First-principles data

Compound & Case & Theory & Remark & Atoms-in-molecules (AIM) charge on the Se undergoing attack [e] & Bader charge q(Se) of the leaving atom [e] & Bader charge on the attacking H atom of the molecule [e] & Partial charge (Bader) on the transferred H [e] \\
\hline
amorphous As$_{2}$Se$_{3}$ network & reaction Se-Se + H2 → Se-H + H-Se of one molecule with one Se-Se bond, at one 2.37 Å bond picked for a low product, with the attacked Se bonded to 1 Se and 1 As, and the leaving Se to 1 Se and 1 As at an angle of 97° to the bond, with the molecule beside it, before it reacts & r2SCAN+rVV10 & a learned potential made the glass & -0.14 & -0.16 & -0.01 & -0.02 \\